Calculated properties

Task: estimate the r²SCAN+rVV10 with HSE06 band edges result for Sb vacancy in hexagonal GeSb2Te4 [R-3m] (in the growth that favours it most).
Answer: formation energy with the Fermi level at midgap -0.11 eV

Task: estimate the HSE06 hybrid DFT result for Ag2 Cd1 S3 Se1 Sn1 (111) [Cm] (Ag-terminated, with S beneath, from the bulk band edges).
Answer: EA 5.06 eV

Q: What does r2SCAN meta-GGA give for C3 Cr2 Hf2 (31-1) [C2/m] (Cr-terminated, with Hf2C3 beneath)?
A: The local moment on the chromium atoms nearest the surface is 1.94 Bohr magnetons.

Q: What does r2SCAN meta-GGA give for Mg1 P2 Sn1 (101) [I-42d] (terminated by a half-occupied layer of P, with Mg, P and Sn beneath, from the bulk band edges)?
A: The ionisation energy is 4.95 eV.

Q: What does r²SCAN+rVV10 with HSE06 band edges give for substitutional Se on the P site (Se(P)) in orthorhombic SiP [Cmc2_1] (site 4a at 0 0.0 0.64) (remark: further charges may be stable)?
A: The emission FWHM at 300 K for hole capture in charge state -1 is 0.50 eV.

Task: estimate the HSE06 hybrid DFT result for Na diffusing interstitially in α-quartz SiO2 (+1 charge state) (remark: this method missed its lab check).
Answer: diffusion barrier along [0 0 1] 0.11 eV

Task: estimate the r2SCAN meta-GGA result for C4 Nb1 Zr3 [R-3m].
Answer: shortest Nb–C distance 2.28 Å and shortest Zr–C distance 2.33 Å

Task: estimate the r²SCAN+rVV10 with HSE06 band edges result for a Te vacancy defect (Vac(Te)) in Bi1 Te2 Tl1 [R-3m] (remark: further charges may be stable).
Answer: E_ZPL (electron capture, initial charge +1) 0.35 eV, relaxation energy for electron capture in charge state +1 0.28 eV, average vibrational quantum for electron capture by a centre of charge +1 8 meV, lower bound on the HR factor for electron capture at charge +1 34.7 and classical barrier for electron capture by multiphonon emission at a center of charge +1 0.00 eV

Q: What does r2SCAN meta-GGA give for the N-Ni pair (N(Si)–Ni(i)) in Si?
A: The pairing energy for (N(Si)–Ni(i))^{•} from N(Si)^{•} + Ni(i)^{×} (> 0 is attractive) is 0.39 eV.

Task: estimate the r²SCAN+rVV10 result for a randomly substituted solid solution of Ba2.688Sr0.312GeO [Pnma].
Answer: mixing energy 6.1 meV per atom, enthalpic interaction parameter 0.109 eV per shared site, mass per unit volume 5.38 g/cc and relative volume of mixing ΔV_mix/V_Vegard 0.1 %

Task: estimate the HSE06 hybrid DFT result for the Ga-vacancy pair (Ga(Hf)–Vac(O)) in Hf1 O4 Zr1 [Pc] (an ordered alloy).
Answer: pairing energy for Fermi energy at mid-gap (> 0 is attractive) 1.13 eV and pairing energy for neutral defects (> 0 is attractive) 3.74 eV

Q: What does r²SCAN with HSE06 band edges give for substitutional Co on the Zn site (Co(Zn)) in O1 Zn1 (in the growth that favours it most) (remark: further charges may be stable)?
A: The defect formation energy ΔH_D,q (q = +1, E_F = E_V) is -1.22 eV and the defect formation energy ΔH_D,q (q = 0, E_F = E_V) is 0.23 eV.